DFT results

BaMgAg2Ga (Imm2) was studied in PET-MAD-S 1.6 (machine-learned potential) (remark: doubtful: it relaxed to a cell whose proportions differ from the given one's by over 8%), where its Hill shear modulus equals 14.88 GPa, its modulus of elasticity (Hill average) equals 40.40 GPa, its isotropic Poisson ratio (VRH) equals 0.357, its isotropic aggregate VP equals 3.342 km/s, its shear sound speed (polycrystalline) equals 1.575 km/s and its elastic Debye temperature θD equals 181.1 K.

Co5NiPt3 (P31m) was studied in PET-OMat-S (machine-learned potential), where its Hill shear modulus equals 99.25 GPa, its modulus of elasticity (Hill average) equals 257.1 GPa, its maximum zone-centre phonon frequency ω_max of the modelled cell equals 283.5 cm⁻¹, its mixing energy relative to Ni₂Pt and Co₂Pt in the P3̄m1 structure equals -4.116 meV/atom, its isotropic Poisson ratio (VRH) equals 0.295 and its isotropic aggregate VP equals 5.022 km/s.

Within PET-OMAD-S (machine-learned potential), Cd₃Pt₄Ag (I4/mmm) is found to have a Hill shear modulus of 49.97 GPa, a modulus of elasticity (Hill average) of 136.1 GPa, an elastic stiffness coefficient c11 of 210.3 GPa, an elastic stiffness coefficient c12 of 125.0 GPa, an elastic stiffness coefficient c13 of 150.2 GPa and an elastic stiffness coefficient c33 of 209.6 GPa.

Within PET-MAD-S 1.6 (machine-learned potential), AlNb₂W₃ (P4/mmm) is found to have a Hill shear modulus of 74.60 GPa, a modulus of elasticity (Hill average) of 197.6 GPa, an elastic stiffness coefficient c11 of 262.1 GPa, an elastic stiffness coefficient c12 of 142.6 GPa, an elastic stiffness coefficient c13 of 140.0 GPa and an elastic stiffness coefficient c33 of 322.5 GPa.

AgHg2GaO4 (I-42m) was studied in SevenNet-0 (machine-learned potential), where its Hill shear modulus equals 9.20 GPa, its modulus of elasticity (Hill average) equals 26.72 GPa, its elastic stiffness coefficient c11 equals 107.3 GPa, its elastic stiffness coefficient c12 equals 104.3 GPa, its elastic stiffness coefficient c13 equals 85.10 GPa and its elastic stiffness coefficient c33 equals 89.22 GPa.

MgZn₃S₂Te₂ (Amm2) was studied in PET-OMAD-S (machine-learned potential), where its Hill shear modulus equals 23.81 GPa, its modulus of elasticity (Hill average) equals 62.36 GPa, its isotropic Poisson ratio (VRH) equals 0.310, its isotropic aggregate VP equals 4.327 km/s, its shear sound speed (polycrystalline) equals 2.272 km/s and its elastic Debye temperature θD equals 261.2 K.

WIr₇ (Fm3̄m) was studied in SevenNet-0 (machine-learned potential), where its Hill shear modulus equals 95.38 GPa, its modulus of elasticity (Hill average) equals 260.6 GPa, its elastic stiffness coefficient c11 equals 396.8 GPa, its elastic stiffness coefficient c12 equals 287.9 GPa, its elastic stiffness coefficient c44 equals 138.9 GPa and its isotropic Poisson ratio (VRH) equals 0.366.

Within DFT (PBEsol), Zn₆MgS₆Se (R3m) is found to have a Hill shear modulus of 29.03 GPa, a modulus of elasticity (Hill average) of 76.88 GPa, an elastic stiffness coefficient c11 of 121.3 GPa, an elastic stiffness coefficient c12 of 51.97 GPa and an elastic stiffness coefficient c13 of 43.92 GPa.

ScZnIn (F-43m) was studied in SevenNet-l3i5 (machine-learned potential), where its Hill shear modulus equals 17.43 GPa, its modulus of elasticity (Hill average) equals 47.77 GPa, its elastic stiffness coefficient c11 equals 95.11 GPa, its elastic stiffness coefficient c12 equals 44.36 GPa, its elastic stiffness coefficient c44 equals 13.50 GPa and its isotropic Poisson ratio (VRH) equals 0.370.

Nb₂AsP (Pc) was studied in DFT (PBEsol), where its Hill shear modulus equals 107.7 GPa, its modulus of elasticity (Hill average) equals 271.7 GPa, its maximum zone-centre phonon frequency ω_max of the modelled cell equals 375.4 cm⁻¹, its mixing energy relative to NbAs and NbP in the I41md structure equals 17.64 meV/atom, its isotropic Poisson ratio (VRH) equals 0.262 and its isotropic aggregate VP equals 6.710 km/s.

Within PET-OMAD-S (machine-learned potential), Zr₃NbC₂N₂ (P6̄m2) is found to have a Hill shear modulus of 148.2 GPa, a modulus of elasticity (Hill average) of 367.8 GPa, an elastic stiffness coefficient c11 of 442.2 GPa, an elastic stiffness coefficient c12 of 146.4 GPa, an elastic stiffness coefficient c13 of 113.4 GPa and an elastic stiffness coefficient c33 of 494.5 GPa.

In₄AuSbAs₄ (Imm2) was studied in MACE-MPA-0 (machine-learned potential), where its Hill shear modulus equals 18.52 GPa, its modulus of elasticity (Hill average) equals 49.70 GPa, its maximum zone-centre phonon frequency ω_max of the modelled cell equals 208.4 cm⁻¹, its mixing energy relative to In₄AuSb₅ and In₄AuAs₅ in the Imm2 structure equals -24.02 meV/atom, its isotropic Poisson ratio (VRH) equals 0.342 and its isotropic aggregate VP equals 3.590 km/s.